Crystal  Symmetry  Case  Theory  Remark  Result  observed
SnSi₄C  Cm  -  DFT-HSE06  -  density of states within about 0.4 eV of the Fermi level 0.101 states/eV per atom  -
ordered Cr₂As₀.₅P₀.₅  P4/nmm  (2,2) superlattice  PET-OMat-S (machine-learned potential)  not the ground state  shear modulus (Hill average) 61.93 GPa; Young's modulus (Hill average) 161.3 GPa; Poisson's ratio (Hill average) 0.302; longitudinal speed of sound in a polycrystal 6.070 km/s; transverse speed of sound in a polycrystal 3.233 km/s; elastic Debye temperature 439.4 K  -
NbWFe2Co8  P-4m2  1 + 1 superlattice  PBEsol+DMFT  -  largest lasting moment of a d shell in the paramagnet 2.235 μB; largest instantaneous moment of a d shell 2.572 μB  -
ZrTiPt₂Si₄  C2/m  (2,2) superlattice  MS-PBEl  doubtful: it includes the strain energy of another functional's geometry  formation energy -0.72 eV per atom  -
Ca2Co3Pb  R-3m  -  MACE-MPA-0 (machine-learned potential)  -  volume 18.8 Å³ per atom  -
LaCeAu2Sb2Bi2  Pmm2  1 + 1 superlattice  DFT-PBEsol  -  mean distance from Ce to its 12 nearest neighbours 3.282 Å  -
Zr₂SnPt  Amm2  (3,3) superlattice  DFT-PBEsol  -  mean distance from Pt to its 9 nearest neighbours 2.851 Å  -
Pb₂Sn₂TeSSe₂  Cm  (2,2) superlattice  rev-vdW-DF2  doubtful  mean electron effective mass 0.21 electron masses  -
RbCN  R3m  -  WC  -  formation energy -0.20 eV per atom  RbCN (Fm-3m): formation enthalpy = -117 kJ/mol (298.15 K)
KDyO₂  R3̄m  -  SevenNet-l3i5 (machine-learned potential)  -  volume 16.5 Å³ per atom  -
Ti2PSe2  -  sheet, two layers, parallel, Se over Ti  HSE06+D3(BJ)  -  density of states within about 0.2 eV of the Fermi level 0.321 states/eV per atom  -
MgSiSb₂  I4̄2d  -  TPSS  doubtful  mean electron effective mass 0.36 electron masses  -
AgRuRh₂Co₂  Pmm2  (1,1) superlattice  DFT-PBEsol  -  mean distance from Ag to its 12 nearest neighbours 2.726 Å  -
Ba₂Zn  I4/mmm  -  DFT-r2SCAN  -  lattice constant a 4.150 Å; lattice constant c 15.21 Å; density 4.312 g/cm³; mean distance to the nearest neighbour 3.500 Å; mean distance from Zn to its 8 nearest neighbours 3.500 Å  -
rock-salt NbC  Fm-3m  -  DFT-PBEsol  -  formation energy -0.64 eV per atom  formation enthalpy = -33.6 kcal/mol (cubic)
BaCa2Zn2CdIn  R3m  1 + 1 superlattice  HSEsol  -  theoretical band gap 0.00 eV  -
HfZrFeNi  Amm2  -  DFT-PBEsol  -  formation energy -0.33 eV per atom  -
Ti₂CuAl₂  I4mm  -  EAM (force field)  doubtful: it relaxed to a cell whose proportions differ from the given one's by over 8%  elastic constant C44 39.93 GPa; highest zone-centre vibration of the computed cell 278.2 cm⁻¹; Poisson's ratio (Hill average) 0.329; longitudinal speed of sound in a polycrystal 5.093 km/s; transverse speed of sound in a polycrystal 2.569 km/s; elastic Debye temperature 338.4 K  -
Ca₂AgO₃  C2/m  -  RPA@r2SCAN  -  formation energy -2.15 eV per atom  -
AlGa  Amm2  1 + 1 superlattice  DFT-r2SCAN  -  density of states within about 0.4 eV of the Fermi level 0.367 states/eV per atom  -
Mn₂FeIr₂CoAlGa  P4̄m2  (2,2) superlattice  DFT-HSE06  -  theoretical band gap 0.00 eV  -
ordered InSe₀.₅S₀.₅  P2/m  (1,1) superlattice  RPA@r2SCAN  -  formation energy -0.66 eV per atom  -
TiNiSi-type MnCoGe  -  -  DFT-PBEsol  -  volume 12.4 Å³ per atom  -
TiNi₂Pt₂  P2/m  (1,1) superlattice  DFT-PBEsol  -  formation energy -0.25 eV per atom  -